Calculated properties

| Crystal | Case | Method | Remark | Electron affinity [eV] |
|---|---|---|---|---|
| 3R-molybdenum(IV) selenide | sheet, 2-layer-thick film | PBE+D3(BJ) | doubtful | 4.0 |